Calculated properties

IrRhZn4Si2 (iridium rhodium zinc silicide) (P-6m2, #187), (11-20) surface, 4.0 Å thick film by HSE06 hybrid DFT → work function Φ 4.66 eV
intermetallic Ca4IrZn(001) surface (C2/c, #15), 8.2 Å thick film by DFT (PBEsol) → work function Φ 2.90 eV
YbPd2Si, (010) film, about 10 Å thick by GAM → work function Φ 3.74 eV
intermetallic Co2NiCu(100) surface (I-4m2, #119), 7.0 Å thick film by DFT (PBEsol) → work function Φ 4.85 eV
intermetallic Cu2InSn(100) surface (Pmmn, #59), 8.1 Å thick film by r2SCAN meta-GGA → work function Φ 4.49 eV
CoNiInSb (P21), (100) surface, 9.7 Å film by WC → work function Φ 4.29 eV
W7Cr6 (R-3m), (10-11) surface, 8.2 Å film by DFT (PBEsol) → work function Φ 4.56 eV
Nb6Mo5Ru (Immm), (001) surface, 6.8 Å film by DFT (PBEsol) → work function Φ 4.74 eV
intermetallic Nb10Mo(001) surface (C2/m, #12), 6.2 Å thick film by SG4 → work function Φ 3.59 eV
CaIrFeGe2 (calcium iridium iron germanide) (I-4m2, #119), (100) surface, 6.1 Å thick film by SOGGA → work function Φ 4.05 eV
Ru (ruthenium) (R-3m, #166), (11-20) surface, 6.7 Å thick film by DFT-LDA → work function Φ 4.82 eV; vs lab value: Ru (P63/mmc): work function = 4.6 eV (polycrystal)
Zr5Fe4Co (P4/mmm), (110) surface, 8.9 Å film by DFT (PBEsol) → work function Φ 4.12 eV
InSnSb (indium tin antimonide) (R3m, #160), (11-20) surface, 6.3 Å thick film by mBEEF → work function Φ 4.18 eV
CaAg2ZnF8 (calcium silver zinc fluoride) (C2/m, #12), (010) surface, 10.3 Å thick film by HSE03 → work function Φ 7.66 eV
intermetallic Ag3Zn4Al4(100) surface (P-1, #2), 9.4 Å thick film by DFT (PBEsol) → work function Φ 4.34 eV
Mg4NiAu2 (R-3m), (10-10) surface, 3.9 Å film by r2SCAN meta-GGA → work function Φ 3.55 eV